Calculated properties

Within GGA-PBEsol, CoNi₂Cu intermetallic (No. 10) is found to have a total magnetic moment per atom of 0.67 μ_B/atom.